1. hydroxyl-terminated alpha-Al2O3 (0001) (15.3 bridging OH per nm²) at a HCl coverage of 0.7 per nm², lateral cell area of 1.37 nm²: r2SCAN+rVV10 mean Bader charge before modification of surface O bonded to 1 H of the added atoms -1.50 e, mean net atomic charge (Bader) after modification, surface O with 1 added H neighbors -1.42 e, mean d(O–Al) of intact back bonds, pre-modification, surface O receiving 1 added H 1.871 Å, mean d(O–Al) of intact back bonds, post-modification, surface O with 1 added H 1.996 Å
2. reaction HCOOH* → HCO* + OH* on Ru(10-15) precovered with 0.6 cymene per nm², 1.69 nm² cell, cymene: p-cymene: r2SCAN+rVV10//rev-vdW-DF2 (remark: the same calculation in rev-vdW-DF2 missed its lab check on clean surfaces' barriers; the search may have missed a lower arrangement of the layer; the clean surface's value is doubtful; the clean surface's cell may differ in width) TS energy shift, covered minus clean surface, gas-referenced 0.05 eV